Simulation summary

| formula | space group | theory | calculated Eg (direct) [eV] | calculated SOC-corrected band gap [eV] | calculated lowest direct energy gap with spin–orbit effects [eV] |
|---|---|---|---|---|---|
| orthorhombic Sc2CO | Pmmn | HSE06 hybrid DFT | 0.33 | 0.30 | 0.33 |